Computed values

formula	system	theory	remark	A_iso(¹⁹⁵Pt) [MHz]
wurtzite ZnO	substitutional Pt impurity at the Zn site (Pt_{Zn}), charge -1, spin 1/2, about Cs symmetry, nucleus: Pt with 3 O at 2.04 to 2.29 Å and 2 Zn at 2.67 to 2.68 Å, part of the defect and with the most spin	r²SCAN on HSE06 geometries	transition-metal guests' couplings missed their lab check; much of the isotropic part may be the PAW potential's error; the orbital term is left out, and may be large; in a test radical the isotropic part was over 25% off the all-electron value	3842